optB88-vdW//rev-vdW-DF2 gives the reaction Si2Cl6* → 2 SiCl3* on Si-terminated hexagonal MoSi2(10-11) (remark: the same calculation in rev-vdW-DF2 missed its lab check; a lower path, on which other bonds change too, may exist; only an estimate, as no saddle converged) a transition-state energy relative to the adsorbed reactant of 1.35 eV and an apparent activation energy relative to the gas-phase reactant of 0.63 eV. RPBE//r2SCAN+rVV10 predicts that the reaction Ru(dmbd)(CO)3 → Ru(CO)3* + dmbd* (Ru(dmbd)(CO)3 = tricarbonyl(2,3-dimethylbutadiene)ruthenium) on bare Mo(110) slab (1.12 nm² cell) (remark: not checked against measurements) has an annealed-surface reaction energy, separated reactants to adsorbed products of -2.39 eV.